Q: What does LAK on r²SCAN geometries give for an O atom (bonded to 2 In, 1 Ga and 1 Zn; 3.12 Å from the defect) at an O vacancy holding one H (charge +1; as H on metal; the missing O was bonded to 2 In and 1 Ga; nearest metals Ga at 1.9 Å, In at 2.0 Å, In at 2.4 Å, Ga at 3.3 Å and Zn at 3.4 Å) in InGaZnO₄ (amorphous, quench rate = 3 K/ps) (remark: such values missed their lab check; a learned potential made the glass)?
A: The ¹⁷O quadrupolar coupling constant C_Q is 2.00 MHz.